Formula & Symmetry & System & Method & Surface energy [J/m2] \\
\hline
TiTa3Nb & C2/m & (010) surface, ending in TiTa3Nb over TiTa3Nb & r2SCAN & 2.3 \\
(21-34)-oriented Bi3InO6 surface & R-3, No. 148 & terminated by O over O and Bi2O & r2SCAN & 0.5 \\